* Si vacancy with added 3 H near the interface of pseudomorphic Si0.5Ge0.5 on Si(001), 3.4 Å into the Si from interface 1: HISS (remark: one site in one model; not checked against measurements) total detachment energy of 3 H to free atoms at unchanged charge state +1 9.54 eV, total detachment energy of 3 H to free atoms at unchanged charge state 0 9.75 eV, Eb(3 H), free-atom reference, positive if bound, EF at EV(Si0.5Ge0.5) 9.75 eV, Eb relative to 3 isolated H atoms (Eb > 0 if bound), EF at the conduction band minimum of Si0.5Ge0.5 9.07 eV
* Ga vacancy with added 3 H near the interface of SiO2 on the polar faces of GaN, 3.3 Å into the GaN from interface 1, the Ga face, (0001), of GaN against SiO2: r²SCAN (remark: one site in one model; the defect moves or rebonds away from this site; not checked against measurements) Eb(3 H), free-atom reference, positive if bound, EF at EV(GaN) 13.32 eV
* V_Si with 3 H atoms added, near the interface of Si3N4 on Si(001), 3.8 Å into the Si from interface 1: r²SCAN (remark: one site in one model; the defect moves or rebonds away from this site; includes a wider rearrangement of the stack; the carrier is trapped on other atoms nearby; not checked against measurements) total detachment energy of 3 H to free atoms at unchanged charge state 0 8.96 eV, binding energy of 3 H atoms with respect to free atoms, positive for bound, Fermi level at the Si valence-band edge 9.06 eV